Simulation summary

Formula & Space group & Case & Functional & Remark & Result \\
\hline
CdMnSi & P4/nmm, #129 & with the lattice vectors of MgMnSi & OFR2 & - & theoretical E$_{gap}$ 0.00 eV \\
stannite Cu2HgSiTe4 & I-42m & at 4 GPa & r²SCAN0 & - & theoretical min. direct gap 1.797 eV \\
Li$_2$Ni$_2$TeO$_6$ & C2/m, #12 & - & DFT (PBEsol) & not the ground state & calculated density 5.279 g/cc; average nearest-neighbour interatomic distance 1.996 Å; unit-cell edge length a 5.204 Å; lattice parameter b 8.862 Å; c 5.175 Å; conventional unit cell angle β 110.7 deg \\
FeSbTe & P2$_1$/c, #14 & under uniaxial strain of +0.75% in the [100] direction & DFT (PBEsol) & doubtful & electron effective mass 1.71 m0 \\